First-principles data

## InGaWO6 [#163]
DFT-r2SCAN results
lattice vibrational free energy at 50 K: 69 meV per atom
lattice vibrational free energy at 100 K: 68 meV per atom
lattice vibrational free energy at 200 K: 59 meV per atom
lattice vibrational free energy at 298 K: 43 meV per atom
lattice vibrational free energy at 600 K: -40 meV per atom
lattice vibrational free energy at 1000 K: -207 meV per atom

## CaLa2S4 [I-42d], at 300 K
DFT-r2SCAN results
frequency at 50% cumulative lattice thermal conductivity for 100 nm grains: 52 cm-1
frequency at 90% cumulative lattice thermal conductivity for 100 nm grains: 157 cm-1

## AcBr3 [#176]
r2SCAN+rVV10 results
formation enthalpy: -2.39 eV atom⁻¹

## ZnHfO3 [#167]
DFT-r2SCAN results
formation enthalpy: -2.86 eV atom⁻¹